Computed values

We ran BEEF-vdW on a (1 0 1) slab of Ti5Ru4Rh (P4/mmm) (12.0 Å thick film) (remark: doubtful: it includes the strain energy of another functional's geometry) and found that its surface energy is 2.8 J m-2. When Pd2Ag7 (P-62m) is calculated with r2SCAN, the formation enthalpy is 0.0 eV per atom. We ran HISS on Ti8In (I4/mmm) and found that its electronic DOS in a window of about ±0.2 eV centered on the Fermi energy is 0.501 states/eV per atom. When Te substituting for Br in CsBrF6 (R-3m) (1 in 4) is calculated with LDA, the total magnetic moment per cell is 1 μB and the maximum atom-resolved spin moment is 0.220 μB. When a neutral Sb vacancy (V_Sb) (site 5 of 6) in InGaAl4Sb6 (P1) (supercell of 24 atoms) is calculated with mBEEF, the computed ε(lowest unoccupied) − ε(highest occupied) is 0.000 eV. When Zr3CuAl3Si2 (P-62m) is calculated with PBEsol, the lowest ω_opt(Γ) (< 0 if imaginary) is 130.0 cm^-1. We ran HSE06 on ordered Sn2CdTe1.5S1.5 (Amm2) and found that its electronic DOS in a window of about ±0.4 eV centered on the Fermi energy is 0.091 states/eV per atom. When RhPt5 (P4/mmm) is calculated with r2SCAN+SOC (remark: doubtful: it includes the strain energy of another functional's geometry), the formation enthalpy is 0.0 eV per atom. When neutral interstitial Cu (Cu_i) in Ba3NiSb2O9 (P-3m1) (supercell of 30 atoms) is calculated with PBEsol+DMFT, the maximum dynamically screened moment of a d shell in the paramagnetic state is 1.852 μB and the maximum instantaneous local moment of a d shell is 1.893 μB. When substitutional Ag on the Ti site (Ag_Ti) (8-fold site) in Ti5Si3 (P63/mcm) (site fraction 1/30) is calculated with r2SCAN, the lattice parameter a is 7.443 Å, the c-axis length is 5.129 Å, the average distance from the dopant site to its 8 nearest neighbors is 2.655 Å and the volumetric strain based on volume per atom is 0.276 %. When substitutional Ni on the Si site (Ni_Si) (site 2 of 2) in Pd2Si (P31m) (site fraction 1/9) is calculated with PBEsol (remark: doubtful: the result may have an error that comes from the set-up or the analysis), the average distance from the dopant site to its 9 nearest neighbors is 2.602 Å. When Ca2ScBiO6 (P21/c) is calculated with HSE06, the computed widest gap in the density of states around E_F is 3.720 eV and the computed ε(lowest unoccupied) − ε(highest occupied) is 3.720 eV. When S substituting for Cl (site 1 of 2) in Zr6NiCl15 (Im-3m) (1 in 30) is calculated with PBEsol, the ΔE_sub is 0.8 eV. When a (0 0 1) slab of Co8Cu (I4/mmm) (3.5 Å thick film) is calculated with r2SCAN, the mean nearest-neighbour (NN) spacing is 2.404 Å, the slab thickness d between the centres of the outermost atoms is 1.969 Å and the shortest interatomic distance is 2.381 Å. When CaBi2O4 (Fdd2) is calculated with BEEF-vdW (remark: doubtful: it includes the strain energy of another functional's geometry), the formation enthalpy is -1.7 eV per atom. We ran r2SCAN on the (100) surface of NaPrTiO4 (P4/nmm) (3.7 Å film) and found that its electron affinity χ is 2.3 eV.